We ran PBEsol on a (001)-oriented surface of FeB (iron monoboride) (Pnma) (4.0 Å thick film) and found that its surface formation energy is 3.2 J/m^2.

When a (10-10)-oriented surface of LaYO3 (lanthanum yttrium oxide) (R32) (3.5 Å thick film) is calculated with PBEsol, the surface formation energy is 0.7 J/m^2.

When a (100)-oriented surface of SiO2 (silica) (I4_1/amd) (7.0 Å thick film) is calculated with r2SCAN+rVV10 (remark: doubtful: it includes the strain energy of another functional's geometry), the surface formation energy is 1.6 J/m^2. As measured, SiO2 (amorphous) has a mean surface energy of 0.26 J/m² (siloxane (Si-O-Si) surface).

We ran PBEsol on AsMnSbTi (11-20) (P3m1) (5.6 Å thick film) (remark: doubtful: it includes the strain energy of another functional's geometry) and found that its surface formation energy is 1.5 J/m^2.

We ran PBE on Ge2TiZr (11-20) (R-3m) (7.6 Å thick film) and found that its surface formation energy is 1.7 J/m^2.

When In3P2Sb (100) (Imm2) (8.7 Å thick film) is calculated with PBE, the surface formation energy is 0.4 J/m^2.

We ran WC on a (100)-oriented surface of HfTiO4 (hafnium titanate) (Pmma) (7.8 Å thick film) (remark: doubtful: it includes the strain energy of another functional's geometry) and found that its surface formation energy is 0.9 J/m^2.

When L10 FeNi (110) (7.1 Å thick film) is calculated with PBE, the surface formation energy is 2.4 J/m^2.